Computed values

compound & space group & case & theory & remark & result \\
\hline
added Ru atom in a-SiCN:H (H content 39 at.%) & - & charge state 0, ground-state site in each structural model, averaged over models & r2SCAN+rVV10 on r2SCAN geometries & not checked against measurements; the glass is a bond-switching model; the glass settled further in some cells & insertion energy relative to bulk Ru 2.17 eV; incorporation energy relative to an isolated Ru atom -4.50 eV \\
lone antimony adatom on suspended monolayer 1H-MoS$_{2}$ with one Mo and three of its coordinating S atoms missing, cut from the upper surface & - & - & HSE06+rVV10 on r2SCAN+rVV10 geometries & the same calculation in r2SCAN+rVV10 missed its lab check & E$_{bind}$ at the most favourable binding site, free-atom reference, positive when bound 2.98 eV; energy at the penetration transition state, referenced to the free atom -1.79 eV; energy relative to an adatom on the pristine sheet at its deepest site -2.68 eV; ΔE$_{TS}$ for passing through the sheet (ref. adatom on pristine sheet) -1.49 eV \\
alpha-AlF$_{3}$ & R$\bar{3}$c & $\mathrm{B_{Al}}$, Δμ$_{i}$ = 0 for all elements, relative to the elemental phases & rev-vdW-DF2 with HSE06 band edges & not checked against measurements & E$_{form}$ (E$_{F}$ at midgap) 6.13 eV; preferred defect charge q with the electron chemical potential at mid-gap 0.00 e \\
monoclinic HfO$_{2}$ & P2$_{1}$/c & $\mathrm{Sr_{Hf}}$, total spin moment of 2 μB in the +2 charge state and 1 μB in the +1 charge state, with a metastable structure in the +1 charge state & DD-r2SCAN + one-dimensional multiphonon theory with HSE06 coupling & the host also self-traps holes; from an extrapolated curve; such values missed their lab check badly, and real capture can be far faster & direct non-radiative multiphonon capture cross-section for holes at 300 K, defect initially in charge state +1 3e-17 cm² \\
threefold-coordinated C atom (Si_3≡C•) near the interface of SiO$_{2}$ on polar 4H-SiC faces & - & 0.8 Å into the 4H-SiC from interface 2, the C face, (000-1), of 4H-SiC against SiO2, total charge 0, reaction: among the atoms of C• + HCl, a step that breaks Cl-H and forms Si-Cl and O-H & r2SCAN+rVV10 & one path at one site in one model; a more direct path may be much lower; not checked against measurements & forward reaction barrier 1.58 eV; energy of the transition state relative to the final state 0.32 eV \\
gas-phase reaction Ge(NMe2)4 + HF → GeF(NMe2)3 + HNMe2 & - & - & PBE0-D3(BJ) & not checked against measurements; the reactants first form a complex; the barrier from the reactants' complex may be much higher & single-step enthalpy barrier at 298 K from separated reactants -2.8 kJ mol⁻¹; entropy change from separated reactants to the transition state of one step (298 K, 1 bar) -143 J/(mol K) \\
molybdenum silicide (MoSi$_{2}$) & I4/mmm & freestanding 1.17 nm thick membrane with (001) surface orientation, made, 9 atomic layers thick, terminated on each side by Si 1.29 Å above the next Mo plane before relaxation, ordered top-side O adsorption at 9.7×10¹⁴ atoms/cm², [110] transport at 300 K & PBEsol on rescaled r2SCAN geometries & not checked against measurements; partly reconstructed from the ideal cut & Sharvin conductance per unit width with E$_{F}$ shifted by -0.2 eV 4.49 G₀/nm; Sharvin conductance per unit width with E$_{F}$ shifted by -0.1 eV 3.34 G₀/nm; Sharvin conductance per unit width with E$_{F}$ shifted by +0.1 eV 4.87 G₀/nm; Sharvin conductance per unit width with E$_{F}$ shifted by +0.2 eV 6.09 G₀/nm \\
one Cl atom replacing one O atom in amorphous In-Ga-Zn oxide (In:Ga:Zn atomic ratio 4:2:3) & - & charge -1, as a chloride ion, with two electrons trapped near it, with Cl bonded to Zn at 2.40 Å, In at 2.48 Å, In at 2.73 Å, In at 2.86 Å & r2SCAN & a learned potential made the glass; in a larger cell the conduction band may take its electrons & highest harmonic wavenumber of the defect with the host atoms frozen 310 cm⁻¹; atoms-in-molecules (AIM) charge on that chlorine atom -0.66 e \\